Pd3Pt3Ge8 (Pm, No. 6), Pm chemical order, 75% hetero-pairs
functional: PBEsol+DMFT
theoretical bandgap energy: 0.00 eV

InGa4AsPSb3 (P1, No. 1)
functional: DFT-HSE06
theoretical bandgap energy: 0.65 eV

MnFePtNi (P4mm, No. 99), at 3 GPa
functional: rSCAN
remark: not the ground state
density of states N(E) averaged over approximately EF ± 0.2 eV: 0.767 states/eV per atom
⟨vF⟩: 3.017 10⁵ m/s
spin polarisation of the electronic states near the Fermi level: -64.68 %
maximum local spin moment: 3.819 Bohr magnetons

KTlPb2Br6 (R3, No. 146)
functional: PET-OMAD-S (machine-learned potential)
bulk modulus B: 19 GPa